* MnFeIr6 in No. 123: r2SCAN DOS(EF) (with SOC) 0.86 per eV per atom, atomization energy per atom with SOC 5.94 eV/atom
* HfRh6Sn in No. 123: r2SCAN DOS(EF) (with SOC) 0.69 per eV per atom
* Sc2ZrSb3 in No. 139: r²SCAN+rVV10 DOS(EF) (with SOC) 0.36 per eV per atom
* Ca3Bi2O in No. 63: r²SCAN+rVV10 DOS(EF) (with SOC) 0.15 per eV per atom
* CePu3P4 in No. 65: r2SCAN DOS(EF) (with SOC) 1.31 per eV per atom
* NiIr2Zn8 in No. 71: r2SCAN DOS(EF) (with SOC) 0.30 per eV per atom, atomization energy per atom with SOC 2.83 eV/atom
* Hf4Fe3Pd in Pmmm: r2SCAN DOS(EF) (with SOC) 0.54 per eV per atom
* Y2CoIrGa in No. 44: r2SCAN DOS(EF) (with SOC) 0.55 per eV per atom
* Gd2RuOsP2O2 in No. 115: r2SCAN DOS(EF) (with SOC) 0.21 per eV per atom
* NbPd15Sn4 in No. 123: r2SCAN DOS(EF) (with SOC) 0.16 per eV per atom
* Mg4PdAgAu2 in No. 166: r2SCAN DOS(EF) (with SOC) 0.24 per eV per atom
* Ca6AgAu3 in P21/m: r2SCAN DOS(EF) (with SOC) 0.61 per eV per atom
* HfTi3N2 in No. 38: r2SCAN DOS(EF) (with SOC) 0.46 per eV per atom, atomization energy per atom with SOC 6.33 eV/atom
* AuHfN in No. 59: r2SCAN DOS(EF) (with SOC) 0.15 per eV per atom
* NbW2Fe9 in No. 166: r2SCAN DOS(EF) (with SOC) 0.86 per eV per atom, atomization energy per atom with SOC 5.07 eV/atom
* PtAgAu2Sn6 in No. 14: r2SCAN DOS(EF) (with SOC) 0.37 per eV per atom
* PaHI2 in R3m: r²SCAN+rVV10 DOS(EF) (with SOC) 0.06 per eV per atom
* HfNiPd in No. 107: r2SCAN DOS(EF) (with SOC) 0.68 per eV per atom
* Mg2Cu6Sb5 in I4/mmm: r2SCAN DOS(EF) (with SOC) 0.42 per eV per atom
* SnAs2Po4 in No. 166: r²SCAN+rVV10 DOS(EF) (with SOC) 0.09 per eV per atom
* NdSb in No. 225: r²SCAN+rVV10 DOS(EF) (with SOC) 0.12 per eV per atom
* MnSn2TeO8 in No. 65: r²SCAN+U DOS(EF) (with SOC) 0.10 per eV per atom
* Ba2Ca2Au3 in No. 12: r2SCAN DOS(EF) (with SOC) 0.58 per eV per atom
* ScHf in R-3m: r2SCAN DOS(EF) (with SOC) 1.07 per eV per atom, atomization energy per atom with SOC 4.97 eV/atom